First-principles data

[scalar-relativistic r2SCAN] free pair of neutral rubidium and xenon atoms, unrestricted formalism, lowest electronic state obtained: expectation value of S² at a separation of 2.2 Å = 0.75, expectation value of S² at a separation of 2.4 Å = 0.75, expectation value of S² at a separation of 2.6 Å = 0.75, expectation value of S² at a separation of 2.8 Å = 0.75, expectation value of S² at a separation of 3 Å = 0.75, expectation value of S² at a separation of 3.25 Å = 0.75
[RPBE//rev-vdW-DF2] the reaction Ni(iPr-amd)2(g) + 4 SiH3Cl(g) → NiSi2(s) + 2 CH3CH(CH3)NCCH2(g) + 2 SiCl2(g) + 2 CH3CN(g) + C2H2(g) + 10 H2(g), iPr-amd: N,N'-diisopropylacetamidinate (remark: this method missed its lab check, putting depositions too far uphill): ΔE_rxn (electronic) = 8.14 eV, reaction free energy at 200 °C with each gas at 1 bar = -1.55 eV, reaction free energy at 300 °C with each gas at 1 bar = -3.24 eV, reaction free energy at 400 °C with each gas at 1 bar = -4.94 eV
[harmonic transition-state theory on rev-vdW-DF2] the reaction cyclo[CH2CH2CH2CH2CH2CH2CH2CH]* → cyclo[CH2CH2CH2CH2CH2CH2CHCH]* + H* on Al-terminated θ-CuAl2(001) (remark: this method missed its lab check on barriers): log10(k_1/s⁻¹), forward step, T = 200 °C = 3.5, log10(k_1/s⁻¹), forward step, T = 300 °C = 5.2, log10(k_1/s⁻¹), forward step, T = 400 °C = 6.4, log10 of the backward rate constant in site⁻¹ s⁻¹ at 300 °C and unit coverages = 5.8
[DFT (PBEsol)] wurtzite AlN containing 8.33 at.% neodymium relative to total cations, cell and ions relaxed to zero stress, one Al44Nd4N48 SQS cell, single ferroelectric domain (remark: the same calculation in r2SCAN+rVV10 missed its lab check): piezoelectric tensor component d33 = 7.6 pm/V, piezoelectric tensor component d31 = -3.3 pm/V, piezoelectric tensor component d15 = -4.3 pm/V, thin-film piezoelectric coefficient d33,f along c, substrate-clamped = 5.25 pm/V
[ωB97X-D3(BJ)] gas-phase conversion of SiHCl3 to SiHCl2SiCl3 via silylation by Si2Cl6 with release of SiCl4: ΔS_rxn at 298 K and 1 bar = 4.7 J/(mol K), ΣZPE(products) − ΣZPE(reactants) = -0.6 kJ mol⁻¹
[CCSD(T)//ωB97X-D3(BJ)] SiFClI⁺ formation from gas-phase SiFClBrI (e⁻ + SiFClBrI → SiFClI⁺ + Br + 2e⁻) (remark: not checked against measurements): 0 K thermochemical threshold energy = 11.68 eV
[r2SCAN+rVV10] Y-substituted Pbca HfO2 (antipolar orthorhombic), Y/(all cations) = 6.25%, compensating O vacancy site fraction = 1.56%, fully relaxed, single Hf30Y2O63 SQS (remark: not checked against measurements): calculated band-gap energy (counting any defect levels) = 4.4 eV
[PBE0-D3(BJ)//ωB97X-D3(BJ)] gas-phase dissociative ionization e⁻ + NiCl2(thf) → NiCl2⁺ + THF + 2 e⁻, thf: tetrahydrofuran (remark: not checked against measurements; a ground state's spin is unsure): 0 K thermochemical threshold energy = 12.26 eV
[r2SCAN + one-dimensional multiphonon theory with HSE06 coupling] α-quartz silica (space group P3_221), O self-interstitial, M_tot = 1 μ_B at q = -1, M_tot = 0 μ_B at q = -2, metastable state at q = -1 (remark: the repulsion is overstated; depends on where the coupling is taken; such values missed their lab check badly, and real capture can be far faster): electron trapping cross-section at room temperature, direct multiphonon mechanism, trap charge -1 before capture = 1.4e-20 cm²
[DD-r2SCAN] beta-silicon nitride (space group P6_3/m), Si-site Rh, M_tot = 3 μ_B at q = -2, M_tot = 2 μ_B at q = -3, metastable state at q = -3 (remark: one charge is never the lowest (negative U); such barriers missed their lab check, and real ones can be far lower): Marcus-theory energy barrier to electron capture, initial charge -2 = 0.11 eV
[scalar-relativistic CCSD(T)] an isolated pair of neutral Cr and Ba atoms, lowest electronic state found, relative to the separate atoms (remark: not checked against measurements): pair interaction energy at an interatomic distance of 0.4 Å = 3970.5 eV, pair interaction energy at an interatomic distance of 0.45 Å = 2852.2 eV, pair interaction energy at an interatomic distance of 0.5 Å = 2048.5 eV, pair interaction energy at an interatomic distance of 0.6 Å = 1105.3 eV, pair interaction energy at an interatomic distance of 0.7 Å = 649.1 eV, pair interaction energy at an interatomic distance of 0.8 Å = 407.4 eV
[r2SCAN+rVV10] OCH3 adsorbed on hydroxylated α-Al2O3(0001), with 15.3 bridging OH per nm², coverage 0.73 per nm², intact: shortest hydrogen bond donated by surface O-H groups, H···O distance = 1.95 angstrom, largest change in C-H bond length on adsorption = 0.050 angstrom, largest change in C-O bond length on adsorption = -0.018 angstrom